Simulation summary

Crystal, System, Method, Remark, "E_B(Zr 3d5/2) (adsorbate-free surface E_vac = 0, calibrated to one experimental line) [eV]"
monoclinic ZrO2(-111) hydroxylated to 4.5 bridged OH groups/nm², "surface Zr atom (bonded to 6 O, and to N of the adsorbate; 1.5 Å below the adsorbate-free surface's top heavy atom) beside intact adsorbed HNMe2, surface concentration Γ = 0.75 nm⁻²", HSE06 ΔSCF on r²SCAN+rVV10 geometries, "its lab check passed, but had no case like this; its calibration, in a metal, may not carry over; less sure for a transition metal in a compound", 185.85